Computed values

rev-vdW-DF2 predicts that 3R-LaCuO<sub>2</sub> (+1.2% biaxial strain parallel to (0001)) has a strain-induced change in total energy of 2.673 meV/atom and an average in-plane stress (tensile positive) of 1.903 GPa.
PBEsol predicts that gallium orthotantalate (Cmmm) (under uniaxial strain of +3% in the [100] direction, other dimensions fixed) has a strain-induced change in total energy of 15.77 meV/atom and a uniaxial stress (tension positive) of 15.36 GPa.
r²SCAN predicts that aluminium nitride (Fm-3m) (+2.4% biaxial strain parallel to (001)) has a strain-induced change in total energy of 13.64 meV/atom and an average in-plane stress (tensile positive) of 10.73 GPa.
BEEF-vdW predicts that BaSrCu2S2F2 (P4mm) (+3.6% shear strain between [110] and [001]) has a strain-induced change in total energy of 2.376 meV/atom and a τ of 1.132 GPa.
PET-OMAD-S (machine-learned potential) predicts that Al<sub>5</sub>PSb<sub>4</sub> (I-4) (-2.4% biaxial strain parallel to (001)) has a strain-induced change in total energy of 8.391 meV/atom and an average in-plane stress (tensile positive) of -2.098 GPa.
r2SCAN+rVV10 gives InGa<sub>6</sub>P<sub>7</sub> (R3m) (+2% equibiaxial strain in (0001), other strain components zero) a strain-induced change in total energy of 10.61 meV/atom and an average in-plane stress (tensile positive) of 3.900 GPa.
PET-MAD-S 1.6+D3(BJ) (machine-learned potential) gives c-titanium disulphide (-1.5% biaxial strain parallel to (110)) a strain-induced change in total energy of 3.363 meV/atom and an average in-plane stress (tensile positive) of -1.906 GPa.
PET-MAD-S 1.6+D3(BJ) (machine-learned potential) predicts that Ba<sub>4</sub>Ge<sub>3</sub>O<sub>10</sub> (I4/mmm) (-0.75% [110] uniaxial strain) has a strain-induced change in total energy of 0.650 meV/atom and a uniaxial stress (tension positive) of -2.105 GPa.
N12 gives wurtzite-kesterite AZTS (-0.75% biaxial strain parallel to (001)) a strain-induced change in total energy of 0.877 meV/atom and an average in-plane stress (tensile positive) of -0.664 GPa.
r²SCAN gives Fr<sub>3</sub>CsPt<sub>2</sub>H<sub>4</sub> (Amm2) (+3% equibiaxial strain in (100), other strain components zero) a strain-induced change in total energy of 4.810 meV/atom and an average in-plane stress (tensile positive) of 0.854 GPa.
GFN1-xTB (tight binding) gives GeSi7 (P-4m2) (+4.5% biaxial strain in the (001) plane, other dimensions held) a strain-induced change in total energy of 43.09 meV/atom and an average in-plane stress (tensile positive) of 5.843 GPa.
PET-OMat-S (machine-learned potential) predicts that Pb<sub>5</sub>SeTe<sub>4</sub> (C2/m) (+1% biaxial strain parallel to (010)) has a strain-induced change in total energy of 1.464 meV/atom and an average in-plane stress (tensile positive) of 0.648 GPa.